MoI4 (Cmc21); r2SCAN+rVV10//rev-vdW-DF2 (remark: open d shells are described poorly without a U; only collinear orders in a small cell were searched); M_tot per f.u.: 0.00 Bohr magnetons; maximum local magnetic moment: 1.17 Bohr magnetons
VF4 (P21/c); RPBE//rev-vdW-DF2 (remark: has imaginary modes; open d shells are described poorly without a U; only collinear orders in a small cell were searched); M_tot per f.u.: 0.00 Bohr magnetons; maximum local magnetic moment: 0.90 Bohr magnetons
rutile NiF2 (P42/mnm); r2SCAN+rVV10//rev-vdW-DF2 (remark: open d shells are described poorly without a U; only collinear orders in a small cell were searched); M_tot per f.u.: 0.00 Bohr magnetons; maximum local magnetic moment: 1.74 Bohr magnetons [experimental value: ordered moment 2 μB (rutile, for Ni)]
MoI3 (P63/mcm); RPBE//rev-vdW-DF2 (remark: has imaginary modes; open d shells are described poorly without a U; only collinear orders in a small cell were searched); M_tot per f.u.: 0.00 Bohr magnetons; maximum local magnetic moment: 2.08 Bohr magnetons
IrF4 (Fdd2); optB88-vdW//rev-vdW-DF2 (remark: open d shells are described poorly without a U; only collinear orders in a small cell were searched); M_tot per f.u.: 1 Bohr magnetons; maximum local magnetic moment: 0.65 Bohr magnetons
PdF2 (Pbca); r2SCAN+rVV10//rev-vdW-DF2 (remark: open d shells are described poorly without a U; only collinear orders in a small cell were searched); M_tot per f.u.: 0.00 Bohr magnetons; maximum local magnetic moment: 1.46 Bohr magnetons
Pt3O4 (Pm-3n); r2SCAN+rVV10//rev-vdW-DF2 (remark: open d shells are described poorly without a U; only collinear orders in a small cell were searched); M_tot per f.u.: 0.26 Bohr magnetons; maximum local magnetic moment: 0.06 Bohr magnetons
MoF3 (R-3c); rev-vdW-DF2 (remark: has imaginary modes; open d shells are described poorly without a U; only collinear orders in a small cell were searched); M_tot per f.u.: 0.00 Bohr magnetons; maximum local magnetic moment: 2.36 Bohr magnetons [experimental value: ordered moment 3 μB (distorted ReO3 type, for Mo)]
VBr3 (R-3); r2SCAN+rVV10//rev-vdW-DF2 (remark: open d shells are described poorly without a U; only collinear orders in a small cell were searched); M_tot per f.u.: 2 Bohr magnetons; maximum local magnetic moment: 1.92 Bohr magnetons
C14 TiZn2; r2SCAN+rVV10//rev-vdW-DF2 (remark: only collinear orders in a small cell were searched); M_tot per f.u.: 1.37 Bohr magnetons; maximum local magnetic moment: 1.24 Bohr magnetons
Ta3O8 (Pmma); RPBE//rev-vdW-DF2 (remark: open d shells are described poorly without a U; only collinear orders in a small cell were searched); M_tot per f.u.: 0.87 Bohr magnetons; maximum local magnetic moment: 0.19 Bohr magnetons